Simulation summary

Formula, Symmetry, Functional, Remark, Top optical phonon [cm⁻¹]
Ag2MgGeSe4, No. 82, r²SCAN+rVV10, without LO-TO splitting, 287